{"formula": "cubic SrZn4Se5 (strontium zinc selenide)", "sg": "#198", "xc": "r2SCAN", "compression modulus [GPa]": 50}
{"formula": "rhombohedral intermetallic Y2Co3Ni", "sg": "#166", "xc": "r2SCAN", "compression modulus [GPa]": 112}
{"formula": "YTi5Pt5AuGe6", "sg": "Pmm2", "xc": "PBEsol", "compression modulus [GPa]": 150}
{"formula": "monoclinic Al11Cu10HO24Si", "sg": "#6", "xc": "r2SCAN+U+rVV10", "compression modulus [GPa]": 137}